* triclinic Gd2Zn(SO4)2(TeO3)2 (P-1): r2SCAN net spin moment 0.7 Bohr magnetons per atom
* orthorhombic K2PrI5 (Pnma): r²SCAN+rVV10 (remark: without LO-TO splitting) top zone-centre optical mode 146 cm^-1
* tetragonal ZnIrSbO6 (P4_2nm): r2SCAN mean on-site force constant Φii of Zn 157 N/m, mean on-site force constant Φii of Ir 702 N/m, mean on-site force constant Φii of Sb 466 N/m, mean on-site force constant Φii of O 243 N/m
* tetragonal BaCuIn3 (I4mm): r2SCAN ρ (I ∥ a) at 300 K 14 μΩ-cm, resistivity parallel to c at 300 K 20 μΩ-cm
* hexagonal DyCuSn (P6_3mc), holes: r²SCAN+SOC (remark: The undoped crystal's own electrons and holes change the coefficient by 10 μV/K or more up to 10²⁰ per cm³ at 300 K, up to 10²⁰ at 600 K and up to 10²¹ at 900 K, and the second set's often at heavier doping and lower temperature too. Those values, of which some even have their sign reversed, hang on the overlap, and on giving electrons and holes the same relaxation time. r2SCAN can close a real gap. In the DFT code and without spin-orbit coupling, HSE06 gives these bands no gap) absolute Seebeck coefficient S(T = 900 K) at doping level N = 1e+18 cm⁻³ -31 μV/K, absolute Seebeck coefficient S(T = 900 K) at doping level N = 1e+19 cm⁻³ -31 μV/K, absolute Seebeck coefficient S(T = 900 K) at doping level N = 1e+20 cm⁻³ -29 μV/K, absolute Seebeck coefficient S(T = 900 K) at doping level N = 1e+21 cm⁻³ 10 μV/K
* calcium-ferrite-type CaGa2O4 (Pnma): r2SCAN strongest IR peak position 344 cm^-1, integrated IR intensity (strongest peak) 1325 km/mol, total intensity of the IR-active modes 4984 km/mol, highest polar longitudinal optical phonon frequency 679 cm^-1
* orthorhombic SrYAgSe3 (Cmcm), electrons in the conduction band: HSE06+SOC absolute Seebeck coefficient S(T = 600 K) at doping level N = 1e+18 cm⁻³ -552 μV/K, absolute Seebeck coefficient S(T = 600 K) at doping level N = 1e+19 cm⁻³ -356 μV/K, absolute Seebeck coefficient S(T = 600 K) at doping level N = 1e+20 cm⁻³ -174 μV/K, absolute Seebeck coefficient S(T = 600 K) at doping level N = 1e+21 cm⁻³ -55 μV/K
* hexagonal Zr5GeSb3 (P6_3/mcm): r2SCAN Fermi velocity vF (rms) 0.36 ×10⁶ m/s, logarithmic average phonon frequency ω_log 16 meV, Allen–Dynes root-mean-square phonon frequency ω2 18 meV, electron-phonon coupling constant λ times mean square phonon energy 130 meV², phonon energy at which the cumulative electron-phonon coupling λ(ω) reaches half its total 17 meV, maximum phonon energy 34 meV